Simulation summary

[mBJ] ordered Sn0.5Si0.25Ge0.25O2 (P1, No. 1) (remark: doubtful): orientationally averaged effective hole mass (harmonic average) = 7.833 mₑ
[LDA] Cd2PbHg3S3Se3 (P31m, No. 157) (remark: doubtful): orientationally averaged effective hole mass (harmonic average) = 0.211 mₑ
[PBEsol] ScIn3O6 (R3) (remark: doubtful): orientationally averaged effective hole mass (harmonic average) = 2.016 mₑ
[LDA] ordered Sn0.25Ge0.75Te0.125S0.125Se0.75 (Cm, No. 8): orientationally averaged effective hole mass (harmonic average) = 0.294 mₑ, mixing energy relative to SnGe3SSe3 and SnGe3TeSe3 in the Pm structure = 7.945 meV per atom
[PBE+SOC] InGa5P3SbAs2 (Pm, No. 6): orientationally averaged effective hole mass (harmonic average) = 0.112 mₑ
[PBEsol] Cs2TeBrCl5 (I4mm, No. 107): orientationally averaged effective hole mass (harmonic average) = 1.848 mₑ, Hill shear modulus = 6.27 GPa, E_Hill = 15.83 GPa, max. Γ phonon freq. (computed cell) = 270.4 1/cm, mixing energy relative to Cs2TeCl6 and Cs2TeBr6 in the Fm-3m structure = 2.275 meV per atom, Poisson's ratio νH in the Hill approximation = 0.262
[r²SCAN] B1 calcium monoselenide: orientationally averaged effective hole mass (harmonic average) = 0.429 mₑ, Hill shear modulus = 36.12 GPa, E_Hill = 88.03 GPa, elastic stiffness coefficient c11 = 116.8 GPa, elastic stiffness coefficient c12 = 19.79 GPa, elastic stiffness coefficient c44 = 29.61 GPa
[PBE+D3(BJ)] WSSe (R3m, No. 160), 2D sheet, 3 layers (remark: doubtful: the gap is so narrow that the bands may be inverted): orientationally averaged effective hole mass (harmonic average) = 1.082 mₑ
[r²SCAN] CdPdO2 (Pmna) (remark: doubtful): orientationally averaged effective hole mass (harmonic average) = 1.179 mₑ
[GLLB-SC] ordered Si0.5Ge0.5C7 (Imm2, No. 44): orientationally averaged effective hole mass (harmonic average) = 0.478 mₑ
[PBE+D3(BJ)] SrCa2F6 (Immm, No. 71) (remark: doubtful): orientationally averaged effective hole mass (harmonic average) = 2.188 mₑ
[mBJ] ordered CaMg0.5Cd0.5Si2O6 (C2, No. 5): orientationally averaged effective hole mass (harmonic average) = 3.539 mₑ